First-principles data

| formula | system | functional | result |
|---|---|---|---|
| beryllium- and germanium-codoped wurtzite GaN, with 12.5% and 12.5% of cation sites occupied, respectively | zero pressure, one Ga36Be6Ge6N48 SQS | r2SCAN+rVV10 | effective coordination of Ga atoms 4.0; mean bond distance of Ga to its bonded neighbours 1.937 angstrom; effective coordination of Ge atoms 4.0; mean bond distance of Ge to its bonded neighbours 1.871 angstrom; effective coordination of Be atoms 3.9; mean bond distance of Be to its bonded neighbours 1.805 angstrom |
| polar Pca2₁ ZrO2 containing Ga on 6.25% of cation sites together with compensating O-site vacancies on 1.56% of O sites | coherent with the (001) plane of the polar phase at +3% biaxial strain, in its own most stable orientation, one SQS supercell (Zr30Ga2O63) | r2SCAN+rVV10 | effective coordination of Ga atoms 4.9; mean bond distance of Ga to its bonded neighbours 1.965 angstrom; effective coordination of Zr atoms 6.3; mean bond distance of Zr to its bonded neighbours 2.144 angstrom; effective coordination of O atoms 3.2; mean bond distance of O to its bonded neighbours 2.133 angstrom |
| beryllium- and hafnium-codoped wurtzite GaN, with 4.17% and 4.17% of cation sites occupied, respectively | zero pressure, one Ga44Be2Hf2N48 SQS | r2SCAN+rVV10 | effective coordination of Ga atoms 4.0; mean bond distance of Ga to its bonded neighbours 1.945 angstrom; effective coordination of Be atoms 4.0; mean bond distance of Be to its bonded neighbours 1.822 angstrom; effective coordination of Hf atoms 4.0; mean bond distance of Hf to its bonded neighbours 2.034 angstrom |